* tetragonal CaS2Sn (P4/nmm), initial space group: Pmn21: DFT (PBEsol) energy of formation -1.3 eV/atom